Simulation summary

Task: estimate the DFT-HSE06 result for phosphorus replacing germanium in Ca2GaGeAs [P2_1/m] (site fraction 1/6).
Answer: calculated largest spacing between adjacent energy levels near the Fermi level 0.271 eV and calculated gap between the highest occupied and lowest unoccupied levels 0.000 eV

Q: What does DFT-HSE06 give for mercury replacing aluminum in K2H2AlOF5 [Cmcm] (site fraction 1/4)?
A: The calculated largest spacing between adjacent energy levels near the Fermi level is 4.312 eV, the calculated gap between the highest occupied and lowest unoccupied levels is 2.271 eV, the total spin magnetic moment of the cell is 1 Bohr magnetons and the largest atomic spin magnetic moment is 0.381 Bohr magnetons.